DFT results

Formula; System; Theory; Remark; Result
reaction Al(iPr-amd)I* → Al(iPr-amd)* + I* on Al/Ni-terminated NiAl(110); iPr-amd: N,N'-diisopropylacetamidinate; harmonic transition-state theory on RPBE//rev-vdW-DF2; -; log₁₀(k_−1/s⁻¹), reverse step, per site with θ = 1 for each reacting adsorbate, T = 300 °C 8.6
NH3(a) + F(a) → NH2(a) + HF(a) step at the silicon-terminated (011) plane of IrSi (indexed with b < a < c); -; harmonic transition-state theory on RPBE//rev-vdW-DF2; "a lower minimum than the products' lies just after the saddle; no saddle was found on the path"; log₁₀(k_−1/s⁻¹), reverse step, per site with θ = 1 for each reacting adsorbate, T = 300 °C 10.1
the reaction AlH(CH3)2Cl* + RhCl2* → AlH(CH3)Cl* + Rh(CH3)Cl2* on Al/Rh-terminated RhAl(110); -; harmonic transition-state theory on rev-vdW-DF2; "this method missed its lab check on barriers; the barrier may be far too high, as the path may not begin at the reactant's lowest pose"; log₁₀(k_−1/s⁻¹), reverse step, per site with θ = 1 for each reacting adsorbate, T = 300 °C 3.1
reaction cyclo[CCCHCHCH]* → CHCHCHCC* on Al-terminated RuAl(100) precovered with 5.6 Cl per nm²; 1.07 nm² of surface per periodic cell; harmonic transition-state theory on RPBE//rev-vdW-DF2; "the surface itself rearranges; the search may have missed a lower arrangement of the layer"; log10(k_rev/s⁻¹) at 300 °C 8.2
reaction Mo((CH3)3CN)2Cl* → Mo((CH3)3CN)2* + Cl* on Mo(110); -; harmonic transition-state theory on rev-vdW-DF2; "this method missed its lab check on barriers; a ligand is bound by another atom than usual; the barrier may be too low, as DFT didn't follow the whole path"; log₁₀(k_−1/s⁻¹), reverse step, per site with θ = 1 for each reacting adsorbate, T = 300 °C 2.7
decomposition of AlH(CH3)2* to AlH(CH3)* + CH3* on the (111) face of Al3Sc terminated by both aluminum and scandium and carrying 16.4 Al adatoms per square nanometer; 1.16 nm² of surface per periodic cell; harmonic transition-state theory on rev-vdW-DF2; "this method missed its lab check on clean surfaces' barriers; the surface itself rearranges; an adsorbed state may be short-lived; counts from the reactant's rearranged layer"; log₁₀(k_−1/s⁻¹), reverse step, per site with θ = 1 for each reacting adsorbate, T = 300 °C 5.9
reaction IrCp(CO)2* → IrCp(CO)* + CO* on Ir(211); -; harmonic transition-state theory on RPBE//rev-vdW-DF2; it probably has a faster way to split; "log₁₀(k_−1/s⁻¹), reverse step, per site with θ = 1 for each reacting adsorbate, T = 300 °C 4.7; log10 of the reactive sticking probability at 300 °C 0.0"
reaction of adsorbed TiCl4 with adsorbed AlH3 to give adsorbed AlH3Cl and adsorbed TiCl3 on Al-terminated γ-TiAl(110); -; harmonic transition-state theory on rev-vdW-DF2; "this method missed its lab check on barriers; a bond is so stretched that an adsorbate may be little more than its pieces"; log₁₀(k_−1/s⁻¹), reverse step, per site with θ = 1 for each reacting adsorbate, T = 300 °C 7.0
the reaction SiCl3I* → SiCl2I* + Cl* on Si-terminated HfSi(210) (axes b < c < a); -; harmonic transition-state theory on r2SCAN+rVV10//rev-vdW-DF2; "the same calculation in rev-vdW-DF2 missed its lab check on barriers; it probably has a faster way to split; no saddle was found on the path"; "log₁₀(k_−1/s⁻¹), reverse step, per site with θ = 1 for each reacting adsorbate, T = 300 °C 3.2; log10 of the reactive sticking probability at 300 °C 0.0"
*WOF3 → *WF3 + *O on t-WSi2(112) (tetragonal phase, Si-terminated); -; harmonic transition-state theory on rev-vdW-DF2; "this method missed its lab check on barriers; the surface itself rearranges; a much lower path may exist"; log₁₀(k_−1/s⁻¹), reverse step, per site with θ = 1 for each reacting adsorbate, T = 300 °C 6.2
reaction CN* → C* + N* on Si/Ti-terminated C54-TiSi2(131) (axes a < b < c); -; harmonic transition-state theory on RPBE//rev-vdW-DF2; the surface itself rearranges; log₁₀(k_−1/s⁻¹), reverse step, per site with θ = 1 for each reacting adsorbate, T = 300 °C -3.0
elementary step Si3H8* → SiH3SiHSiH3* + H* on the Si-terminated (011) surface of MnP-type RhSi (axes b < a < c); -; harmonic transition-state theory on rev-vdW-DF2; "this method missed its lab check on barriers; an adsorbate has partly split; it probably has a faster way to split"; log₁₀(k_−1/s⁻¹), reverse step, per site with θ = 1 for each reacting adsorbate, T = 300 °C -2.0
the reaction SiI2* → SiI* + I* on Ni/Si-terminated NiSi(111); -; harmonic transition-state theory on rev-vdW-DF2; "this method missed its lab check on barriers; the saddle has no imaginary mode on a rigid slab; the surface itself rearranges; the barrier may be too low, as DFT didn't follow the whole path"; "log₁₀(k_−1/s⁻¹), reverse step, per site with θ = 1 for each reacting adsorbate, T = 300 °C 4.7; log10 of the reactive sticking probability at 300 °C 0.0"
SiCl_ads + H_ads → HCl_ads + Si_ads on nickel-terminated δ-Ni2Si(100) (lattice constants b < a < c); -; harmonic transition-state theory on r2SCAN+rVV10//rev-vdW-DF2; "the same calculation in rev-vdW-DF2 missed its lab check on barriers; the surface itself rearranges"; log₁₀(k_−1/s⁻¹), reverse step, per site with θ = 1 for each reacting adsorbate, T = 300 °C 9.1
*HCO → *CH + *O on t-MoSi2(112) (tetragonal phase, Si-terminated); -; harmonic transition-state theory on rev-vdW-DF2; "this method missed its lab check on barriers; the surface itself rearranges"; log₁₀(k_−1/s⁻¹), reverse step, per site with θ = 1 for each reacting adsorbate, T = 300 °C -6.3
SiBrI(a) → SiI(a) + Br(a) on the Si-terminated (10-12) face of NbSi2; -; harmonic transition-state theory on RPBE//rev-vdW-DF2; a pose with a barely broken bond is lower; log₁₀(k_−1/s⁻¹), reverse step, per site with θ = 1 for each reacting adsorbate, T = 300 °C 3.4
bond cleavage in SiH3SiH2SiH2* to yield SiH2SiH2* and SiH3* on the Si-terminated TiSi(210) slab (bulk cell with b < c < a); -; harmonic transition-state theory on RPBE//rev-vdW-DF2; -; log₁₀(k_−1/s⁻¹), reverse step, per site with θ = 1 for each reacting adsorbate, T = 300 °C 5.9
reaction Ru(dmbd)(CO)3* → Ru(dmbd)(CO)2* + CO* on Ru(0001); dmbd: 2,3-dimethylbutadiene; harmonic transition-state theory on rev-vdW-DF2; this method missed its lab check on barriers; "log₁₀(k_−1/s⁻¹), reverse step, per site with θ = 1 for each reacting adsorbate, T = 300 °C 6.1; log10 of the reactive sticking probability at 300 °C 0.0"
decomposition of chemisorbed or physisorbed SiH2CH2CHCH2 to surface-bound SiHCH2CHCH2 and H on Co/Si-terminated CoSi2(110); -; harmonic transition-state theory on optB88-vdW//rev-vdW-DF2; "the same calculation in rev-vdW-DF2 missed its lab check on barriers; the surface itself rearranges"; log₁₀(k_−1/s⁻¹), reverse step, per site with θ = 1 for each reacting adsorbate, T = 300 °C 10.1
the reaction RhCl(PF3)2* + Al(CH3)2* → Al(CH3)2Cl* + Rh(PF3)2* on Rh(211); -; harmonic transition-state theory on optB88-vdW//rev-vdW-DF2; "the same calculation in rev-vdW-DF2 missed its lab check on barriers; the barrier may be far too high, as the path may not begin at the reactant's lowest pose; only an estimate, as no saddle converged"; log₁₀(k_−1/s⁻¹), reverse step, per site with θ = 1 for each reacting adsorbate, T = 300 °C 4.1
dissociation of adsorbed AlBr into adsorbed Al and Br on the Al-terminated Al3Ta(110) surface; -; harmonic transition-state theory on r2SCAN+rVV10//rev-vdW-DF2; "the same calculation in rev-vdW-DF2 missed its lab check on barriers; the saddle is mainly another motion than the bond's breaking"; "log₁₀(k_−1/s⁻¹), reverse step, per site with θ = 1 for each reacting adsorbate, T = 300 °C 8.2; log10 of the reactive sticking probability at 300 °C 0.0"
the reaction SiH2Cl2* → SiHCl2* + H* on Co/Si-terminated CoSi(100) precovered with 20.5 Co per nm²; 1.17 nm² cell; harmonic transition-state theory on r2SCAN+rVV10//rev-vdW-DF2; "the same calculation in rev-vdW-DF2 missed its lab check on clean surfaces' barriers; the energy of spin polarization is rev-vdW-DF2's; an adsorbed state may be short-lived; the saddle is mainly another motion than the bond's breaking; the slab's lower magnetic state isn't used; further bonds break past the saddle"; log₁₀(k_−1/s⁻¹), reverse step, per site with θ = 1 for each reacting adsorbate, T = 300 °C -11.5
Ti(NH3)I3* dissociation into TiI3* and NH3* on the N/Ti-terminated TiN(100) surface; -; harmonic transition-state theory on RPBE//rev-vdW-DF2; "the saddle has no imaginary mode on a rigid slab; a lower minimum than the products' lies just after the saddle"; log₁₀(k_−1/s⁻¹), reverse step, per site with θ = 1 for each reacting adsorbate, T = 300 °C 9.1
the reaction SiH2Br* → SiHBr* + H* on Si-terminated TaSi2(10-12); -; harmonic transition-state theory on optB88-vdW//rev-vdW-DF2; "the same calculation in rev-vdW-DF2 missed its lab check on barriers; the surface itself rearranges; further bonds break past the saddle"; log₁₀(k_−1/s⁻¹), reverse step, per site with θ = 1 for each reacting adsorbate, T = 300 °C 9.0
the reaction AlH3(N(CH3)3)* → AlH2(N(CH3)3)* + H* on Co(0001); -; harmonic transition-state theory on optB88-vdW//rev-vdW-DF2; "the same calculation in rev-vdW-DF2 missed its lab check on barriers; it probably has a faster way to split"; "log₁₀(k_−1/s⁻¹), reverse step, per site with θ = 1 for each reacting adsorbate, T = 300 °C 12.1; log10 of the reactive sticking probability at 300 °C 0.0"
splitting of surface-bound CH2CHCC into surface-bound CHCHCC and one hydrogen adatom on the (001) face of beta-Mo2N terminated by molybdenum and nitrogen; -; harmonic transition-state theory on RPBE//rev-vdW-DF2; -; log₁₀(k_−1/s⁻¹), reverse step, per site with θ = 1 for each reacting adsorbate, T = 300 °C 8.3
the reaction cyclo[CCCHCHCH]* → CCHCHCHC* on Si-terminated NiSi2(111); -; harmonic transition-state theory on rev-vdW-DF2; "this method missed its lab check on barriers; the surface itself rearranges"; log10(k_rev/s⁻¹) at 300 °C 1.4
Al(CH3)2F* → Al(CH3)F* + CH3* on W(110); -; harmonic transition-state theory on RPBE//rev-vdW-DF2; no saddle, as the path falls straight to the products; "log₁₀(k_−1/s⁻¹), reverse step, per site with θ = 1 for each reacting adsorbate, T = 300 °C 7.1; log10 of the reactive sticking probability at 300 °C 0.0"
the reaction H2O* + F* → HF* + OH* on Cu(111); -; harmonic transition-state theory on optB88-vdW//rev-vdW-DF2; the same calculation in rev-vdW-DF2 missed its lab check on barriers; log₁₀(k_−1/s⁻¹), reverse step, per site with θ = 1 for each reacting adsorbate, T = 300 °C 12.5
reaction Ti(N(CH3)2)2* + H* → Ti(N(CH3)2)* + HN(CH3)2* on Al-terminated Al3Ti(110); -; harmonic transition-state theory on RPBE//rev-vdW-DF2; "the program warned about an electronic state; the saddle is only one stage's, and another may be higher; DFT didn't follow the whole path"; log₁₀(k_−1/s⁻¹), reverse step, per site with θ = 1 for each reacting adsorbate, T = 300 °C 8.6
bond scission of adsorbed Zn(C2H5)Cl that gives Zn(C2H5)* and Cl* on nickel (111); -; harmonic transition-state theory on RPBE//rev-vdW-DF2; "no saddle, as the path falls straight to the products; a reactant or product has no intact minimum"; log₁₀(k_−1/s⁻¹), reverse step, per site with θ = 1 for each reacting adsorbate, T = 300 °C 9.1